DFT results

MACE-MPA-0 (machine-learned potential) predicts that rock-salt CuO has a total energy with respect to the P42/mmc structure of 169.8 meV/atom.